HfTi3C3N (R3m), (01-18) surface by r2SCAN => adsorption energy of H by r2SCAN -0.36 eV, adsorption energy of NH2 by r2SCAN -0.71 eV, adsorption energy of H less that of NH2 by r2SCAN 0.35 eV
ZrW3Zn (P4/nmm), (001) surface, slab: large by r2SCAN => adsorption energy of H by r2SCAN -0.53 eV, adsorption energy of N by r2SCAN -2.09 eV, adsorption energy of H less that of N by r2SCAN 1.57 eV
(010) CoNi4BiSb4 surface (Cmcm, orthorhombic), slab: large by r2SCAN => adsorption energy of H by r2SCAN -0.28 eV, adsorption energy of S by r2SCAN -0.75 eV, adsorption energy of H less that of S by r2SCAN 0.47 eV
(001) Ni2RhAu2Zn3Ga surface (I4mm, tetragonal), slab: large by r2SCAN => adsorption energy of H by r2SCAN 0.01 eV, adsorption energy of O by r2SCAN 2.38 eV, adsorption energy of H less that of O by r2SCAN -2.37 eV
Zr4NbC5 (I4/m, tetragonal), slab: large by r2SCAN => adsorption energy of H by r2SCAN -0.40 eV, adsorption energy of Cl by r2SCAN -1.13 eV, adsorption energy of H less that of Cl by r2SCAN 0.73 eV
(50-52) Ba24LaO25 surface (R-3m, rhombohedral) by r2SCAN => adsorption energy of H by r2SCAN 0.41 eV
(001) Mn3FeCo4Sb2 surface (I4/mmm, tetragonal), slab: large by r2SCAN => adsorption energy of H by r2SCAN 0.50 eV, adsorption energy of CO by r2SCAN -0.65 eV, adsorption energy of H less that of CO by r2SCAN 1.16 eV
(011) ZrSn2 surface (Fddd, orthorhombic), slab: large by r2SCAN => adsorption energy of H by r2SCAN -0.38 eV, adsorption energy of N by r2SCAN -1.22 eV, adsorption energy of H less that of N by r2SCAN 0.84 eV
(001) Zr2O3 surface (P-4m2, tetragonal), slab: large by r2SCAN => adsorption energy of H by r2SCAN 0.51 eV
(001) Hf3Zr4Pd4 surface (P4/nmm, tetragonal), slab: large by r2SCAN => adsorption energy of H by r2SCAN -0.27 eV
(10-10) hexagonal WC surface by r2SCAN => adsorption energy of H by r2SCAN -1.55 eV
HfGe (Fm-3m), (100) surface by r2SCAN => adsorption energy of H by r2SCAN 0.24 eV
(010) LiMgRuIrSi2 surface (P222_1, orthorhombic), slab: large by r2SCAN => adsorption energy of H by r2SCAN -0.48 eV, adsorption energy of CO by r2SCAN -0.77 eV, adsorption energy of H less that of CO by r2SCAN 0.29 eV
(130) HfTi2N3 surface (Immm, orthorhombic), slab: large by r2SCAN => adsorption energy of H by r2SCAN -0.40 eV
Hf4N5 (I4/m, tetragonal), slab: large by r2SCAN (remark: −0.34 eV on another face) => adsorption energy of H by r2SCAN -0.08 eV
Ta5Mo2C5 (I4/mmm), (001) surface, slab: large by r2SCAN => adsorption energy of H by r2SCAN -0.39 eV
(116) NbGa2 surface (I4_1/amd, tetragonal), slab: large by r2SCAN => adsorption energy of H by r2SCAN -0.38 eV
(010) Ti3Re2AgCd surface (Cmmm, orthorhombic), slab: large by r2SCAN => adsorption energy of H by r2SCAN -0.08 eV
(210) TiNiGe surface (Pnma, orthorhombic), slab: large by r2SCAN => adsorption energy of H by r2SCAN -0.99 eV
(110) Au2MnAl surface (Fm-3m, cubic), slab: large by r2SCAN => adsorption energy of H by r2SCAN 0.06 eV, adsorption energy of CO by r2SCAN -0.68 eV, adsorption energy of H less that of CO by r2SCAN 0.74 eV
(110) L21 Ni2HfGa surface by r2SCAN => adsorption energy of H by r2SCAN -0.86 eV, adsorption energy of NH2 by r2SCAN -1.16 eV, adsorption energy of H less that of NH2 by r2SCAN 0.31 eV
(001) CrFe2Pt4 surface (I4/mmm, tetragonal) by r2SCAN => adsorption energy of H by r2SCAN -0.47 eV, adsorption energy of O by r2SCAN 1.78 eV, adsorption energy of H less that of O by r2SCAN -2.25 eV
Nd6ThSe8 (Fm-3m), (100) surface, slab: large by r2SCAN => adsorption energy of H by r2SCAN -0.37 eV
(001) TiGeSb surface (P4/nmm, tetragonal), slab: large by r2SCAN => adsorption energy of H by r2SCAN -0.09 eV, adsorption energy of CH3 by r2SCAN 0.40 eV, adsorption energy of H less that of CH3 by r2SCAN -0.49 eV